DFT results

With DFT (r2SCAN), we obtain for monoclinic MnCuTeO6 (space group No. 7) a theoretical density of 6.11 g/cm^3, an energy above the convex hull of competing phases of 4 meV atom⁻¹ and a cohesive energy per atom of 4.22 eV/atom.
With DFT-PBEsol, we obtain for tetragonal Cr2DySi2C (space group No. 123) a cell volume per atom of 13.2 Å³/atom.